{"compound": "Ca₂SrH₆", "space_group": "Immm, #71", "method": "DFT-r2SCAN", "formation enthalpy [eV/atom]": -0.63}
{"compound": "BaAlF5", "space_group": "P21/c", "method": "DFT-r2SCAN", "second-order elastic constant C11 [GPa]": 85.2, "second-order elastic constant C12 [GPa]": 34.0, "second-order elastic constant C13 [GPa]": 29.1, "second-order elastic constant C22 [GPa]": 92.6, "second-order elastic constant C23 [GPa]": 41.9, "second-order elastic constant C33 [GPa]": 84.4}